Ni7In3 (space group C2/m), (100) surface, 6.5 Å film
functional: DFT-r2SCAN
density of states within about 0.2 eV of the Fermi level: 1.078 states/eV per atom

MgRhPtAl (space group No. 216), point defect Cu_Rh, 1 in 8
functional: DFT-r2SCAN
lattice constant a: 6.102 Å
mean distance from the doped site to its 8 nearest neighbours: 2.640 Å
change in volume per atom: 0.198 %

Ir3Al4 (space group R-3m)
functional: DFT (LDA)
computed band gap: 0.00 eV

ScZrIrAg (space group F-43m), neutral Ag-on-Zr antisite, 32-atom cell
functional: optB88-vdW
density of states within about 0.4 eV of the Fermi level: 0.714 states/eV per atom